At the hybrid DFT (HSE06) level, the (111) face of L12 ScRh3 (9.0 Å film) shows a calculated E_g of 0.00 eV. According to DFT-PBEsol, rhombohedral LiTl2TiCl6 (R-3, #148) has a near-Fermi-level density of states (DOS, window half-width ≈ 0.4 eV) of 0.398 states/eV per atom, an electron spin polarization in an energy window around E_F of 97.79 % and a largest single-site spin moment (m_max) of 0.830 μB. According to DFT-PBEsol, In substituting for Ge in Heusler FeCo2Ge (Fm-3m) (1 in 8) has a near-Fermi-level density of states (DOS, window half-width ≈ 0.4 eV) of 1.052 states/eV per atom, an electron spin polarization in an energy window around E_F of -63.76 %, a total spin moment m_s of the cell of 43.52 μB and a largest single-site spin moment (m_max) of 2.841 μB. At the SG4 level, a neutral V_Si center (next to 2 Si) in triclinic La3PtSi3 (P-1, #2) (28-atom cell, from the pure elements) (remark: doubtful: it includes the strain energy of another functional's geometry) shows a ΔE_f of 2.62 eV. According to DFT-PBEsol, the (110) surface of HfMoN (P4/nmm) (9.0 Å film) has a workfunction of 3.77 eV. According to optB86b-vdW, a sheet of BaSeS (Cmcm) (1 layer) has a calculated E_g of 1.44 eV. According to DFT (r2SCAN), the (110) face of cubic ScPdCuSn (F-43m, #216) (6.8 Å film) has a workfunction of 4.19 eV. At the DFT-PBEsol level, the (001) face of orthorhombic Ti5Ir6Zn (Immm, #71) (6.2 Å film) shows a workfunction of 4.77 eV. According to DFT (r2SCAN), a neutral V_Tl center in orthorhombic TlCdZrF7 (Cmcm, #63) (40-atom cell) has a total spin moment m_s of the cell of 1 μB and a largest single-site spin moment (m_max) of 0.406 μB. At the TASK level, an isolated sheet of monoclinic ordered ZrS1.75Se0.25 (Cm, #8) (3 layers) shows a directional harmonic mean hole mass ⟨1/m_h*⟩⁻¹ of 0.302 m_0. According to hybrid DFT (HSE06), the (100) face of orthorhombic BeHgS2 (Pmn21, #31) (5.5 Å film) has an ionization potential of 6.75 eV. At the BEEF-vdW level, the (010) surface of Ru3Co2Ni2 (Cm) (6.4 Å film) shows a net spin moment of 0.48 μB per atom.